Simulation summary

MACE-MPA-0 (machine-learned potential) predicts that Sr2AuO2Br (R-3m) has a bulk modulus K of 43 GPa. Experimentally, unstrained IrO2 (rutile, P42/mnm) has a highest zone-centre phonon of 752 cm⁻¹ (A1g, highest of Raman-active modes only, Raman scattering). DFT-PBEsol gives rutile IrO₂ (+2% uniaxial strain along [100], other dimensions held) (remark: without LO-TO splitting) a highest phonon wavenumber at q = 0 (without LO–TO splitting) of 721 cm-1. MS-B86bl predicts that GaB₃P₃Sb (Cm) has a V/N of 15.3 Å³ per atom. MACE-MPA-0 (machine-learned potential) gives Pb4SnTe5 (I4/mmm) an elastic stiffness c44 of 12.34 GPa, a VRH Poisson's ratio of 0.273, a polycrystalline longitudinal elastic wave velocity vl of 2.945 km s⁻¹, an isotropic aggregate VS of 1.645 km s⁻¹ and a Debye temperature from elastic constants of 166.9 K.